DFT results

At the r2SCAN+rVV10 level, Cl₆PdSr [#166] (remark: has imaginary modes; without LO-TO splitting) shows a highest-frequency Γ mode without LO–TO splitting of 331 cm-1.
At the r2SCAN + spin-orbit coupling level, CaS₂Sn [#11] (remark: The undoped crystal's own electrons and holes change the coefficient by 10 μV/K or more up to 10¹⁸ per cm³ at 900 K, and the second set's often at heavier doping and lower temperature too. Those values hang on the gap, and on giving electrons and holes the same relaxation time. r2SCAN usually makes a gap too narrow. HSE06 gives these bands a gap of 0.81 eV) shows an intrinsic electron or hole concentration at room temperature of 3.7e+13 cm^-3, an intrinsic electron or hole concentration at 600 K of 3.9e+16 cm^-3 and an intrinsic electron or hole concentration at 900 K of 5.5e+17 cm^-3.
According to DFT (r2SCAN), SrCu2O4 [I41/a] has a vibrational contribution to the free energy at 50 K of 66 meV/atom, a vibrational contribution to the free energy at 100 K of 65 meV/atom, a vibrational contribution to the free energy at 200 K of 56 meV/atom, a vibrational contribution to the free energy at 298 K of 39 meV/atom, a vibrational contribution to the free energy at 600 K of -46 meV/atom and a vibrational contribution to the free energy at 1000 K of -216 meV/atom.
According to DFT (r2SCAN), AlCa₂NbO₆ [#14] has a first moment of the normalized calcium partial phonon density of states of 207 cm-1, a first moment of the normalized aluminum partial phonon density of states of 404 cm-1, a first moment of the normalized niobium partial phonon density of states of 269 cm-1 and a first moment of the normalized oxygen partial phonon density of states of 442 cm-1.
At the r2SCAN and r2SCAN+rVV10 level, GaPSe2S2 [P222] shows a wavenumber of the highest-lying longitudinal polar phonon of 562 cm-1.
According to r2SCAN+rVV10, 1T-Gd2CCl2 [P-3m1] (at 600 K) has a median group velocity of heat-carrying phonons along the direction of lowest thermal conductivity of 1.9 km s⁻¹ and a κ-weighted median phonon lifetime for transport along the least conductive direction of 59 ps.
At the r2SCAN+rVV10 level, AgScP2Se6 [P-31c] shows a u_rms of Se along c at 298 K of 0.133 Å and a root-mean-square displacement of selenium perpendicular to the c axis at 298 K of 0.116 Å.
At the HSE06 + spin-orbit coupling level, holes in Zr2NiRuSb2 [I-42d] shows a thermoelectric power at 600 K and a carrier density of 1e+18 cm⁻³ of 635 μV/K, a thermoelectric power at 600 K and a carrier density of 1e+19 cm⁻³ of 441 μV/K, a thermoelectric power at 600 K and a carrier density of 1e+20 cm⁻³ of 266 μV/K and a thermoelectric power at 600 K and a carrier density of 1e+21 cm⁻³ of 147 μV/K.